Formula, Symmetry, Case, Method, Remark, Result
orthorhombic Ba3Al4, "Immm, orthorhombic", -, DFT (r2SCAN), doubtful: it includes the strain energy of another functional's geometry, heat of formation -0.20 eV atom⁻¹
(110)-oriented tetragonal Mg3Rh2Cu surface, "P4/mmm, tetragonal", 8.9 Å thick film, DFT-PBEsol, -, work function Φ 4.17 eV
SiAs, -, "neutral silicon vacancy (site 3 of 3) in a sheet, 36 atoms per supercell", HISS+SOC, -, valence band maximum below the vacuum level 5.60 eV
(001)-oriented monoclinic Zr3Au2Zn4 surface, "C2/m, monoclinic", 21.0 Å thick film, r2SCAN+SOC, -, work function Φ 4.20 eV
SrCu3, R-3m, "(11-20) surface, 4.2 Å film", hybrid DFT (HSE06), -, work function Φ 3.43 eV
(110)-oriented tetragonal Pd4Au4Bi surface, "I4/mmm, tetragonal", 12.3 Å thick film, DFT-PBEsol, -, work function Φ 5.19 eV
orthorhombic KRbTiBrCl5, "Imm2, orthorhombic", -, hybrid DFT (HSE06), -, volume per atom 29.1 Å^3/atom
tetragonal La4GeAs2, "I-42d, tetragonal", "lead-on-germanium substitution, substitution level 1/4", MS-PBEl, doubtful: it includes the strain energy of another functional's geometry, ΔE_sub 0.49 eV
(100)-oriented tetragonal CaNiGe surface, "P4/nmm, tetragonal", 6.2 Å thick film, HISS, -, work function Φ 3.17 eV
(001)-oriented orthorhombic BiInS3 surface, "Pnma, orthorhombic", 6.5 Å thick film, DFT (r2SCAN), -, surface formation energy 0.14 J/m²
tetragonal MgIn4Ga4, "I4/mmm, tetragonal", -, DFT-PBEsol, without LO-TO splitting, ω_max(Γ) 168 cm⁻¹
tetragonal La2Ni4P3, "I-4m2, tetragonal", -, N12, -, electronic DOS in a window of about ±0.2 eV centered on the Fermi energy 0.286 states/eV per atom
(110)-oriented monoclinic Sc8FeCu2 surface, "C2/m, monoclinic", 13.4 Å thick film, DFT (LDA), -, electronic DOS in a window of about ±0.2 eV centered on the Fermi energy 1.103 states/eV per atom
AgAuCl4, -, two-dimensional crystal, hybrid DFT (HSE06), -, calculated largest spacing between adjacent energy levels near the Fermi level 2.383 eV; calculated occupied-unoccupied gap 2.383 eV
(001)-oriented monoclinic Au2Cu3Al2 surface, "C2/m, monoclinic", 6.3 Å thick film, DFT (r2SCAN), -, electronic DOS in a window of about ±0.2 eV centered on the Fermi energy 0.421 states/eV per atom
(0001)-oriented trigonal Pt2AuAg3 surface, "P-3m1, trigonal", 14.1 Å thick film, r2SCAN+D3(BJ), -, surface formation energy 1.48 J/m²
Pd2CuSn, P4/mmm, "neutral Cu vacancy, 32-atom cell", r2SCAN+SOC, -, electronic DOS in a window of about ±0.4 eV centered on the Fermi energy 0.358 states/eV per atom
MoWVSnS8, Cm, -, rVV10, -, heat of formation -0.67 eV atom⁻¹
rhombohedral BeZn3Se4, "R3m, rhombohedral", -, hybrid DFT (HSE06), -, volume per atom 21.6 Å^3/atom
cubic SrPd4In, "F-43m, cubic", -, MACE-MPA-0 (machine-learned potential), -, bulk elastic modulus 89 GPa
Co8Ni, I4/mmm, "neutral Ni-on-Co antisite (next to 10 Co and 2 Ni), 27-atom cell", DFT-PBEsol, -, electronic DOS in a window of about ±0.4 eV centered on the Fermi energy 1.125 states/eV per atom; near-E_F spin polarization -62.27 %; total spin moment per cell 40.2 μB; maximum spin magnetic moment on a single atom 1.688 μB
triclinic ordered RbGaSe1.5S0.5, "P1, triclinic", -, r2SCAN-L, -, volume per atom 31.2 Å^3/atom
tetragonal Sr2NbO4, "I4/mmm, tetragonal", "neutral interstitial argon, supercell size: 35 atoms, reference: pure elements", DFT-PBEsol, -, formation energy 2.43 eV
ordered PbS0.5Te0.375Se0.125, -, two-dimensional crystal, DFT (LDA), doubtful, electron affinity χ 3.43 eV